BiPm<sub>2</sub>Na<sub>3</sub>Se<sub>6</sub> in C2/m, no. 12
functional: r2SCAN+rVV10
nearest neighbours (Bi–Se): 2.94 Å
nearest neighbours (Pm–Se): 2.94 Å
nearest neighbours (Na–Se): 3.00 Å

Ni<sub>16</sub>Zr<sub>6</sub>Ge<sub>7</sub> in Fm-3m, no. 225
functional: r²SCAN
nearest neighbours (Ni–Ge): 2.36 Å
nearest neighbours (Zr–Ni): 2.79 Å

ScNdSi in I4/mmm, no. 139
functional: r²SCAN
nearest neighbours (Sc–Si): 2.89 Å
nearest neighbours (Nd–Si): 3.17 Å

CoRb<sub>2</sub>I<sub>4</sub> in P2<sub>1</sub>/m, no. 11
functional: r2SCAN+U+rVV10
nearest neighbours (Co–I): 2.60 Å
nearest neighbours (Rb–I): 3.60 Å

GaRu<sub>4</sub>Hf<sub>3</sub> in Pmmm, no. 47
functional: r²SCAN
nearest neighbours (Hf–Ru): 2.67 Å
nearest neighbours (Ru–Ga): 2.72 Å

Ga<sub>2</sub>Ca<sub>4</sub>Sr in P2<sub>1</sub>/m, no. 11
functional: r²SCAN
nearest neighbours (Ca–Ga): 3.06 Å
nearest neighbours (Sr–Ga): 3.34 Å

WTa<sub>3</sub>Se<sub>8</sub> in Cm, no. 8
functional: r2SCAN+rVV10
nearest neighbours (Ta–Se): 2.52 Å
nearest neighbours (W–Se): 2.56 Å

Fr<sub>2</sub>NH<sub>5</sub> in Cm, no. 8
functional: r²SCAN
nearest neighbours (N–H): 1.02 Å
nearest neighbours (H–H): 1.90 Å
nearest neighbours (Fr–H): 3.13 Å

Al<sub>2</sub>Zr<sub>9</sub>Sc in P4/mmm, no. 123
functional: r²SCAN
nearest neighbours (Zr–Zr): 3.08 Å
nearest neighbours (Zr–Al): 3.09 Å
nearest neighbours (Sc–Zr): 3.14 Å

NiMgB<sub>4</sub> in Pbam, no. 55
functional: r²SCAN
nearest neighbours (B–B): 1.69 Å
nearest neighbours (Ni–B): 2.12 Å
nearest neighbours (Mg–B): 2.46 Å

MnNi4Zn in P-1
functional: r²SCAN
nearest neighbours (Ni–Ni): 2.42 Å
nearest neighbours (Mn–Ni): 2.44 Å
nearest neighbours (Zn–Zn): 2.48 Å

MoW<sub>14</sub>Nb in Cmmm, no. 65
functional: r²SCAN
nearest neighbours (W–W): 2.73 Å
nearest neighbours (Nb–W): 2.75 Å
nearest neighbours (W–Mo): 2.75 Å

InCuPdBa in R3m, no. 160
functional: r²SCAN
nearest neighbours (Pd–In): 2.69 Å
nearest neighbours (Cu–In): 2.70 Å
nearest neighbours (Ba–Cu): 3.13 Å

Ag<sub>2</sub>Mn<sub>2</sub>FeP<sub>3</sub>O<sub>12</sub> in C2, no. 5
functional: r2SCAN+U
nearest neighbours (P–O): 1.52 Å
nearest neighbours (Fe–O): 1.96 Å
nearest neighbours (Mn–O): 2.05 Å
nearest neighbours (Ag–O): 2.36 Å

Tl<sub>2</sub>EuNa in Fm-3m, no. 225
functional: r²SCAN
nearest neighbours (Eu–Tl): 3.33 Å
nearest neighbours (Na–Tl): 3.33 Å

Sn<sub>2</sub>Rh<sub>2</sub>Ba in Fddd, no. 70
functional: r²SCAN
nearest neighbours (Rh–Sn): 2.59 Å
nearest neighbours (Ba–Rh): 3.58 Å

Tb<sub>2</sub>PrK<sub>3</sub>O<sub>6</sub> in C2/m, no. 12
functional: r²SCAN
nearest neighbours (Tb–O): 2.33 Å
nearest neighbours (Pr–O): 2.42 Å
nearest neighbours (K–O): 2.75 Å

UCuKTe<sub>3</sub> in Cmcm, no. 63
functional: r2SCAN+rVV10
nearest neighbours (Cu–Te): 2.61 Å
nearest neighbours (U–Te): 3.04 Å
nearest neighbours (K–Te): 3.50 Å

Y<sub>3</sub>SbP<sub>2</sub> in P-3m1, no. 164
functional: r²SCAN
nearest neighbours (Y–P): 2.85 Å
nearest neighbours (Y–Sb): 3.07 Å

Ga<sub>4</sub>Zn<sub>3</sub>IrLa<sub>2</sub> in P-4m2, no. 115
functional: r²SCAN
nearest neighbours (Zn–Ga): 2.51 Å
nearest neighbours (Ir–Ga): 2.53 Å
nearest neighbours (La–Ga): 3.27 Å

GaZnRh in Pmmm, no. 47
functional: r²SCAN
nearest neighbours (Rh–Ga): 2.50 Å
nearest neighbours (Rh–Zn): 2.57 Å

VNb<sub>4</sub>Ta<sub>3</sub> in P4/mmm, no. 123
functional: r²SCAN
nearest neighbours (Nb–V): 2.79 Å
nearest neighbours (Ta–Nb): 2.85 Å

Fr2SnPoS2 in C2/m
functional: r2SCAN+rVV10
nearest neighbours (Sn–S): 2.35 Å
nearest neighbours (Sn–Po): 2.78 Å
nearest neighbours (Fr–S): 3.47 Å

UKSbO<sub>6</sub> in Ima2, no. 46
functional: r²SCAN
nearest neighbours (Sb–O): 1.98 Å
nearest neighbours (U–O): 2.06 Å
nearest neighbours (K–O): 2.74 Å

Y2Rh5CuSi2 in P4/mbm
functional: r²SCAN
nearest neighbours (Rh–Si): 2.39 Å
nearest neighbours (Rh–Cu): 2.72 Å
nearest neighbours (Y–Si): 2.73 Å

BiAgRb<sub>2</sub>Cl<sub>6</sub> in I4/m, no. 87
functional: r2SCAN+rVV10
nearest neighbours (Ag–Cl): 2.65 Å
nearest neighbours (Bi–Cl): 2.70 Å
nearest neighbours (Rb–Cl): 3.34 Å

Hf4Ru2In5 in P2/m
functional: r²SCAN
nearest neighbours (Hf–Ru): 2.63 Å
nearest neighbours (Ru–In): 2.83 Å
nearest neighbours (In–In): 3.00 Å

In<sub>4</sub>RhY in Cmcm, no. 63
functional: r²SCAN
nearest neighbours (Rh–In): 2.65 Å
nearest neighbours (In–In): 2.98 Å
nearest neighbours (Y–In): 3.22 Å

Sc3Au2Ga3 in Cmcm
functional: r²SCAN
nearest neighbours (Ga–Ga): 2.50 Å
nearest neighbours (Au–Ga): 2.53 Å
nearest neighbours (Sc–Ga): 2.87 Å

MoGa<sub>2</sub>MnO<sub>6</sub> in C2/c, no. 15
functional: r2SCAN+U
nearest neighbours (Ga–O): 1.82 Å
nearest neighbours (Mo–O): 1.97 Å
nearest neighbours (Mn–O): 2.15 Å

Pd<sub>2</sub>RuNb in P4/mmm, no. 123
functional: r²SCAN
nearest neighbours (Nb–Ru): 2.71 Å
nearest neighbours (Pd–Pd): 2.71 Å

Na2Mg(SO3)2·2H2O in P-1
functional: r2SCAN+rVV10
nearest neighbours (H–O): 0.99 Å
nearest neighbours (S–O): 1.54 Å
nearest neighbours (Mg–O): 2.06 Å
nearest neighbours (Na–O): 2.34 Å